{"compound": "R-phase BiFeO₃", "system": "-1% [11-20] uniaxial strain", "experimental value": "BiFeO3 (perovskite): saturation moment per atom = 0.01 μB (in a saturating field, 5 K, weak ferromagnetism of canted antiferromagnet, epitaxial film, SQUID magnetometry)", "method": "DFT (PBE)", "remark": "not the ground state", "net magnetization [Bohr magnetons per atom]": 0.78}
{"compound": "Ca3Mn2FeGe6", "space_group": "Immm", "method": "DFT (PBE)", "net magnetization [Bohr magnetons per atom]": 0.34}
{"compound": "tetragonal lanthanum nickel titanium oxide (La₂NiTiO₆)", "space_group": "P4/mmm", "method": "DFT (PBEsol)", "net magnetization [Bohr magnetons per atom]": 0.01}
{"compound": "SrPbRu2O6", "space_group": "P4/mmm", "method": "DFT (PBE)", "net magnetization [Bohr magnetons per atom]": 0.37}
{"compound": "monoclinic cesium sodium vanadium oxide (Cs₂NaVO₄)", "space_group": "P2₁/m", "method": "r2SCAN meta-GGA", "net magnetization [Bohr magnetons per atom]": 0.00}
{"compound": "LaTiAl2O6", "space_group": "I-42m", "method": "DFT (PBEsol)", "net magnetization [Bohr magnetons per atom]": 0.10}
{"compound": "Bi2FeAlO6", "space_group": "R3", "system": "+2% biaxial strain in the (0001) plane", "method": "mBJ", "remark": "not the ground state", "net magnetization [Bohr magnetons per atom]": 0.50}
{"compound": "ErGa3", "space_group": "Pm-3m", "system": "at 10 GPa", "method": "DFT (PBE)", "net magnetization [Bohr magnetons per atom]": 0.63}
{"compound": "tetragonal cadmium cobalt oxide (CdCoO₂)", "space_group": "P-4m2", "method": "DFT (PBEsol)", "remark": "not the ground state", "net magnetization [Bohr magnetons per atom]": 0.76}
{"compound": "Sr2Cu3O4Cl2", "space_group": "I4/mmm", "system": "on the lattice of Sr2Cu3O4Br2", "method": "DFT (PBEsol)", "remark": "doubtful", "net magnetization [Bohr magnetons per atom]": 0.07}
{"compound": "tetragonal vanadium molybdenum nitride (VMoN₂)", "space_group": "P4/mmm", "method": "AM05", "remark": "doubtful", "net magnetization [Bohr magnetons per atom]": 0.00}
{"compound": "tetragonal intermetallic Fe₂Co₃Ni₃", "space_group": "P-4m2", "system": "-0.5% (001) biaxial strain", "method": "DFT-LDA", "net magnetization [Bohr magnetons per atom]": 1.41}
{"compound": "CaCu5-type YCo₅", "system": "biaxially strained by -1.5% in the (0001) plane, cell otherwise fixed", "experimental value": "unstrained YCo5 (P6/mmm): saturation moment per atom = 1.35 μB", "method": "DFT-LDA", "net magnetization [Bohr magnetons per atom]": 1.05}
{"compound": "monoclinic manganese iron silver oxide (Mn₃Fe₄AgO₁₂)", "space_group": "C2/m", "method": "r2SCAN meta-GGA", "net magnetization [Bohr magnetons per atom]": 0.17}
{"compound": "tetragonal lanthanum iron scandium oxide (La₂FeScO₆)", "space_group": "P4/mmm", "system": "using the La₂FeAlO₆ cell parameters", "method": "DFT (PBE)", "net magnetization [Bohr magnetons per atom]": 0.22}
{"compound": "rhombohedral intermetallic IrRhCo₂", "space_group": "R-3m", "method": "vdW-DF2", "net magnetization [Bohr magnetons per atom]": 1.18}
{"compound": "RuNi2Si", "space_group": "Fm-3m", "system": "on the lattice of RuNi2Ge", "method": "LAK", "net magnetization [Bohr magnetons per atom]": 0.65}
{"compound": "VNb2TaO8", "space_group": "Cmm2", "system": "-1.5% biaxial strain in the (001) plane", "method": "HSE06 hybrid DFT", "net magnetization [Bohr magnetons per atom]": 0.33}
{"compound": "cubic cobalt iron oxide (CoFe₂O₄)", "space_group": "Fd-3m", "system": "at 10 GPa", "experimental value": "CoFe2O4 (spinel, Fd-3m) at ambient pressure: saturation moment per atom = 0.529 μB", "method": "DFT (PBEsol)", "net magnetization [Bohr magnetons per atom]": 0.71}
{"compound": "trigonal V₄TiCN₄", "space_group": "P3m1", "system": "using the W₄TiCN₄ cell parameters", "method": "DFT (PBE)", "net magnetization [Bohr magnetons per atom]": 0.14}
{"compound": "trigonal intermetallic TiAl₂NbCo₈", "space_group": "P3m1", "method": "DFT-LDA", "net magnetization [Bohr magnetons per atom]": 0.27}
{"compound": "rhombohedral magnesium manganese oxide (Mg₄MnO₅)", "space_group": "R-3m", "system": "+1.6% [0001] uniaxial strain", "method": "MS2", "net magnetization [Bohr magnetons per atom]": 0.50}
{"compound": "NiAs-type CrTe", "system": "-1% [11-20] uniaxial strain", "experimental value": "unstrained CrTe (P63/mmc): saturation moment per atom = 1.25 μB", "method": "DFT (PBEsol)", "net magnetization [Bohr magnetons per atom]": 1.70}
{"compound": "O3-NaCrO2", "space_group": "R-3m", "system": "-3% uniaxial strain along [1-100], other dimensions held", "method": "DFT (PBE)", "remark": "not the ground state", "net magnetization [Bohr magnetons per atom]": 0.75}